First-principles data

TlSiS3 in P-31m, trigonal by HSE06+D3(BJ) → mean atomic volume 21.4 A^3/atom